Calculated properties

## Ga₂SeS (P6₃mc, hexagonal), under biaxial strain of +0.75% in the (0001) plane
PBE+D3(BJ) results
V/N: 23.2 Å3/atom

## CoNi₃Si₄ (R3, rhombohedral), [0001] axis strained uniaxially by +2%
DFT-PBEsol results
V/N: 11.0 Å3/atom

## ZrSi₃C₂Ge₂ (R3m, rhombohedral)
DFT-PBEsol results
V/N: 14.8 Å3/atom

## Bi₃SbS₂Te₄ (Cm, monoclinic)
DFT (LDA) results
minimum distance from S to its nearest neighbors: 2.589 Å
distance from S to its farthest first-shell neighbor: 3.175 Å